First-principles data

According to GGA-PBEsol, P1 Pd1 Ru1 in F-43m has an E_form of -0.53 eV per atom.
At the r²SCAN level, Ag1 As1 Ca1 O4 in I-4 (remark: doubtful: it includes the strain energy of another functional's geometry) shows an E_form of -1.75 eV per atom.
At the PET-OMat-S (machine-learned potential) level, C1 Hf2 N3 Ta2 in P-3m1 shows an E_form of -1.32 eV per atom.
At the r²SCAN level, SrAs2Se3S in P1 shows an E_form of -0.75 eV per atom.
According to r²SCAN, Ca2 Ni1 in Pnma has an E_form of -0.08 eV per atom.
According to rVV10, Ir1 Pt2 S6 in C2/m has an E_form of -0.42 eV per atom.
At the HSE06 level, ScTi2N2 in Immm (remark: doubtful: it includes the strain energy of another functional's geometry) shows an E_form of -1.66 eV per atom.
According to r²SCAN, Al1 Pt1 Zr1 in P-62m has an E_form of -1.14 eV per atom.